{"compound": "aluminum nitride (AlN)", "system": "O_N–V_Al, charge +1, spin 3/2, about Cs symmetry, nucleus: Al with 4 N at 1.87 to 1.88 Å, 1.88 Å from the atom with the most spin, mean of 2 alike, the lower in isotropic coupling's size of 2 such", "method": "DD-PBE0 on HSE06 geometries", "remark": "a state with opposed spins is lower; the ground state is unsure", "²⁷Al quadrupolar coupling constant [MHz]": -3.06, "Voronoi atomic spin population ρ [electrons]": 0.001}
{"compound": "gas-phase reaction CH3CH2NHCH3 → CH3NHCH2 + CH3", "method": "ωB97M-V//PBE0-D3(BJ)", "ΔrH(298 K) [kJ mol⁻¹]": 341.2}
{"compound": "2H-molybdenum diselenide", "system": "point defect C_Mo", "method": "r2SCAN+rVV10 with HSE06 band edges", "remark": "such peaks were too low in GaN", "photoluminescence peak energy for radiative recombination of a conduction-band electron with the defect in charge state 0 [eV]": 0.82}
{"compound": "amorphous In-Ga-Zn oxide (In:Ga:Zn = 1:1:2)", "system": "O atom (bonded to 1 In, 1 Ga and 1 Zn; 3.11 Å from the defect) at an O vacancy holding two H (charge +2; as one H on metal and a hydroxyl; the missing O was bonded to 1 In, 1 Ga and 2 Zn; nearest metals In at 2.0 Å, Zn at 2.2 Å, Zn at 2.4 Å, Ga at 2.6 Å and Zn at 3.5 Å)", "method": "LAK on r2SCAN geometries", "remark": "such values missed their lab check; a learned potential made the glass; includes a lasting rearrangement of the glass", "¹⁷O quadrupole coupling C_Q (eQV_zz/h) [MHz]": 4.07}